First-principles data

| crystal | symmetry | theory | bulk modulus K [GPa] |
|---|---|---|---|
| Mg₆Al₂N | No. 225 | DFT (PBEsol) | 56 |
| MgAs₄ | No. 14 | BEEF-vdW | 43 |